{"compound": "ZrCo6Zn6", "space_group": "Immm", "method": "r2SCAN", "saturation magnetization [T]": 0.65, "P(EF) [%]": 25}
{"compound": "Y4GaSn", "space_group": "C2/c", "method": "r2SCAN", "saturation magnetization [T]": 0.13, "P(EF) [%]": 52}
{"compound": "V4Ru5Si", "space_group": "P4/mmm", "method": "r2SCAN", "saturation magnetization [T]": 0.29, "P(EF) [%]": 70}
{"compound": "Na4Y3NpS8", "space_group": "R-3m", "method": "r2SCAN", "saturation magnetization [T]": 0.13}
{"compound": "NaCuCrSe3", "space_group": "P21/m", "method": "r2SCAN", "saturation magnetization [T]": 0.24, "P(EF) [%]": 27}
{"compound": "Rb4PaF10", "space_group": "C2/m", "method": "r2SCAN", "saturation magnetization [T]": 0.039}
{"compound": "Rb3V2Br9", "space_group": "P63/mmc", "method": "r2SCAN+U+rVV10", "saturation magnetization [T]": 0.11}
{"compound": "alpha-EuB3O6", "method": "r2SCAN", "saturation magnetization [T]": 0.70}
{"compound": "CeCr(PO4)2", "space_group": "P-3", "method": "r2SCAN+U", "saturation magnetization [T]": 0.16}
{"compound": "Tl2CrPu3O12", "space_group": "C2/m", "method": "r2SCAN", "saturation magnetization [T]": 0.31}
{"compound": "Rb2KCeCl6", "space_group": "P21/c", "method": "r2SCAN+U", "saturation magnetization [T]": 0.034}
{"compound": "TaCo3", "space_group": "R-3m", "method": "r2SCAN", "saturation magnetization [T]": 0.46, "P(EF) [%]": -91}
{"compound": "Fe3(PO4)2·8H2O", "space_group": "C2/m", "method": "r2SCAN+U+rVV10", "saturation magnetization [T]": 0.16}
{"compound": "Li4CeY3S8", "space_group": "R-3m", "method": "r2SCAN", "saturation magnetization [T]": 0.035}
{"compound": "Zr3FeIr2Ga2Al", "space_group": "Cm", "method": "r2SCAN", "saturation magnetization [T]": 0.15, "P(EF) [%]": -73}
{"compound": "K3TlPu2Se6", "space_group": "C2/m", "method": "r2SCAN+rVV10", "saturation magnetization [T]": 0.26}